{"compound": "Ag2MgSiS4", "space_group": "I-42m", "method": "PBEsol", "shear modulus (Hill average) [GPa]": 17.89, "Young's modulus (Hill average) [GPa]": 49.33, "elastic constant C11 [GPa]": 83.87, "elastic constant C12 [GPa]": 61.09, "elastic constant C13 [GPa]": 59.08}
{"compound": "TaMoS2Se2", "space_group": "P-6m2", "system": "neutral Ta self-interstitial, 24-atom cell", "method": "r²SCAN+D3(BJ)", "largest shift of a host atom [Å]": 0.159}
{"compound": "Nb4InGaB2 (niobium indium gallium boride)", "space_group": "P-6m2", "system": "Hg-on-Ga substitution, 1 in 4", "method": "HSE06", "substitution energy [eV]": 1.13}
{"compound": "Sn2PtSe6", "space_group": "R-3", "system": "sheet, 1 layer", "method": "HSEsol", "calculated smallest direct gap [eV]": 2.190}
{"compound": "BaSrPt8B2 (barium strontium platinum boride)", "space_group": "P6/mmm", "system": "C-on-B substitution, 1 in 6", "method": "r²SCAN", "lattice constant a [Å]": 5.608, "lattice constant c [Å]": 7.478, "mean distance from the doped site to its 6 nearest neighbours [Å]": 2.170, "change in volume per atom [%]": -0.163}
{"compound": "CuAl2-type iron digermanide", "method": "r²SCAN", "lattice constant a [Å]": 5.923, "lattice constant c [Å]": 4.910, "expt.": "a = 5.9, c = 4.94 Å (tetragonal)"}
{"compound": "B2 CoTi", "space_group": "Pm-3m", "method": "N12", "density of states within about 0.4 eV of the Fermi level [states/eV per atom]": 1.241, "spin polarisation near the Fermi level [%]": 10.17, "largest spin moment on one atom [μB]": 0.834}
{"compound": "Y2CoSi2 (yttrium cobalt silicide)", "space_group": "C2/m", "system": "(010) surface plane, 4.1 Å film", "method": "HSE06", "density of states within about 0.2 eV of the Fermi level [states/eV per atom]": 0.389, "spin polarisation near the Fermi level [%]": -21.76, "largest spin moment on one atom [μB]": 1.768}
{"compound": "Y8Zn2In intermetallic", "space_group": "C2/m", "system": "(110) surface plane, 14.4 Å film", "method": "r²SCAN", "density of states within about 0.2 eV of the Fermi level [states/eV per atom]": 1.039}
{"compound": "Ag2SbTe2Se", "space_group": "Cmc21", "system": "(010) surface plane, 10.8 Å film", "method": "r²SCAN", "density of states within about 0.2 eV of the Fermi level [states/eV per atom]": 0.235}
{"compound": "Sn5S9Se", "space_group": "P3m1", "system": "Ge substituting for Sn (site 5 of 5), 1 in 15", "method": "r²SCAN+D3(BJ)", "lattice constant a [Å]": 3.659, "lattice constant c [Å]": 29.89, "mean distance from the doped site to its 6 nearest neighbours [Å]": 2.453, "change in volume per atom [%]": -0.935}
{"compound": "Sr2AsI", "space_group": "R-3m", "system": "(11-20) surface, 9.1 Å film", "method": "PBEsol+D3", "remark": "doubtful: it includes the strain energy of another functional's geometry", "surface energy [J/m²]": 0.80}
{"compound": "TiAu4 intermetallic", "space_group": "C2/m", "method": "PBEsol", "density of states within about 0.4 eV of the Fermi level [states/eV per atom]": 0.727}
{"compound": "SrPdSb (strontium palladium antimonide)", "space_group": "P63/mmc", "system": "neutral B interstitial defect, 24-atom cell", "method": "r²SCAN", "remark": "doubtful", "density of states within about 0.4 eV of the Fermi level [states/eV per atom]": 0.304}
{"compound": "Y2FeNiGe4 (yttrium iron nickel germanide)", "space_group": "Amm2", "system": "(010) surface plane, 10.2 Å film", "method": "MACE-MPA-0 (machine-learned potential)", "remark": "doubtful: the cells may differ in a second way, such as a distortion that only some of them made, so their differences needn't come from the stated change", "surface energy [J/m²]": 1.18}
{"compound": "KFeMo2O8 (potassium iron molybdenum oxide)", "space_group": "P-3m1", "method": "r²SCAN+rVV10", "largest spin moment on one atom [μB]": 4.088}